DFT results

Q: What does optB88-vdW//rev-vdW-DF2 give for the H-elimination step cyclo[CH(O)CHCHCHCH]* → cyclo[CCHCH(O)CHCH]* + H* on an Ru(10-11) slab (remark: the same calculation in rev-vdW-DF2 missed its lab check)?
A: The activation barrier from the adsorbed reactant is 0.72 eV.